{"formula": "first transition state in the aqueous cleavage of the Si-N bond of Si(NHSiH3)2(OH)-NHSiH3 (a cluster model of silicon nitride) by water (helped by ethylenediamine)", "case": "3 further explicit waters, etchant at 1 mol/L, associative path; at this point: Si-O forms", "xc": "ωB97M-V/SMD//B3LYP-D4", "Si-N Wiberg bond order (bond to the leaving group)": 0.77, "IAO charge on the central Si atom [e]": 1.76, "IAO charge on the leaving N [e]": -1.18, "Wiberg bond index of the forming Si–O bond": 0.15}
{"formula": "monoclinic HfO2", "sg": "P21/c", "case": "N on O's site, on the O site with 3 Hf neighbours at a mean 2.08 Å, net spin 1 μB at charge +2 and 0 μB at charge +1, in a metastable form at charge +1", "xc": "HISS", "remark": "it has rearranged away from the named sites; one charge is never the lowest (negative U); the host also self-traps holes; such barriers missed their lab check, and real ones can be far lower", "classical barrier to hole trapping by the defect in charge state +1, from configuration-coordinate curves [eV]": 0.12, "ΔEb for h⁺ capture (Marcus), initial charge state +1 [eV]": 0.21}
{"formula": "Σ5 (001) twist grain boundary in bcc Ta", "xc": "r²SCAN + Landauer transport", "remark": "this method missed its lab check", "area-specific resistance [fΩ m²]": 1.30, "⟨R⟩, average electron reflection probability [%]": 69.7, "G/A (Landauer) [×10¹⁵ S/m²]": 0.5366}
{"formula": "gas-phase ion-pair formation e⁻ + Sn(tBu)(NMe2) → Sn(tBu)⁺ + NMe2⁻ + e⁻", "xc": "ωB97M-V//ωB97X-D3(BJ)", "remark": "not checked against measurements", "thermochemical onset at 0 K [eV]": 8.64}
{"formula": "hexagonal NbN", "sg": "P-6m2", "case": "interstitial aluminum (Al_{i}) diffusion", "xc": "RPBE on r²SCAN geometries", "remark": "not checked against measurements", "migration barrier within the (001) plane [eV]": 2.70, "upper bound on the migration barrier for three-dimensional diffusion [eV]": 3.67, "formation energy of the highest transition state for Al migration, referenced to bulk Al [eV]": 10.23}
{"formula": "cubic Y2O3", "case": "sodium dopant on an yttrium site (Na_{Y}), at the 8a Wyckoff position, CN = 6 (O), d_avg = 2.28 Å, Δμi = 0 for all exchanged species, referenced to the pure elements", "xc": "rev-vdW-DF2 with HSE06 band edges", "remark": "not checked against measurements", "ΔHf (EF = E_VBM + Eg/2) [eV]": 6.06, "preferred defect charge q with the electron chemical potential at mid-gap [e]": -2}
{"formula": "diamond cubic Si", "case": "defect pair of a vacancy and substitutional aluminum (V_{Si}–Al_{Si}), charge -2, spin 1/2, about C2h symmetry, nucleus: Si with 4 Si at 2.36 to 2.39 Å, 4.02 Å from the atom with the most spin, mean of 4 alike", "xc": "PBEsol on HSE06 geometries", "N↑ − N↓ in the atom's Voronoi cell [electrons]": 0.008}
{"formula": "In-Ga-Zn oxide (amorphous, 1:4:1 metal atomic ratio)", "case": "Ga atom (bonded to 4 O at 1.81 to 1.90 Å), pristine, quenched model 1", "xc": "r²SCAN with semicore states", "remark": "such values missed their lab check; a learned potential made the glass", "⁷¹Ga quadrupole coupling C_Q (eQV_zz/h) [MHz]": 16.8}
{"formula": "amorphous TiO2 with 4.1 OH per 100 Å² of surface", "case": "reaction Mo(CO)6 → Mo(CO)5* + CO, 1.46 nm² surface unit cell, gas-phase pressure of 10 Pa", "xc": "transition-state theory on optB88-vdW//r²SCAN+rVV10", "remark": "r2SCAN+rVV10 missed its lab check on sticking probabilities; one patch of a glass that a learned potential made", "log10(r_net / s⁻¹) per site at 150 °C, competing reactions neglected": -6.9, "log10(r_net / s⁻¹) per site at 250 °C, competing reactions neglected": -5.6, "log10(r_net / s⁻¹) per site at 350 °C, competing reactions neglected": -4.7, "log10(r_net / s⁻¹) per site at 450 °C, competing reactions neglected": -4.1}
{"formula": "silanol-terminated SiO2 (α-cristobalite, (101) face) with 4.9 single ≡Si–OH sites per nm²", "case": "N atom (in Cl4H2NSi2; bonded to 2 H and Si; accepting an H bond from O, donating an H bond to O) of the adsorbed product of the step O-Si(SiCl3)Cl2* + NH3 → O-Si(SiCl3)Cl(NH2)* + HCl (earlier: Si2Cl6 binds at O-H and loses Cl as HCl; SiCl3 = trichlorosilyl), surface coverage 0.61 nm⁻²", "xc": "r²SCAN ΔSCF on r²SCAN+rVV10 geometries", "remark": "its lab check passed, but had no case like this; the product may have lower forms", "EB(N 1s) (adsorbate-free surface E_vac = 0, calibrated to one experimental line) [eV]": 404.92}
{"formula": "gas-phase dissociation Mo(MeCp)(NO)⁺ → Mo(NO) + MeCp⁺", "xc": "ωB97M-V//ωB97X-D3(BJ)", "remark": "not checked against measurements; spin-contaminated; a ground state's spin is unsure", "dissociation energy at 0 K [eV]": 5.33}
{"formula": "D1a WNi4", "case": "at the r2SCAN equilibrium geometry", "xc": "r²SCAN + Boltzmann transport with a constant mean free path", "remark": "this method missed its lab check", "Hall carrier density at 295 K from the absolute value of the average Hall coefficient [×10²² cm⁻³]": 6.10, "Hall mobility per nm of mean free path at 295 K [cm²/Vs]": 0.844}